DFT results

DFT (PBEsol) run on Ti-Fe-Al compound TiFe3Al2 [P4/mmm] finished: V/N = 11.8 Å³/atom
TASK run on B20 chromium monogermanide [P213], at 9 GPa finished: total magnetic moment per atom = 0.94 μB/atom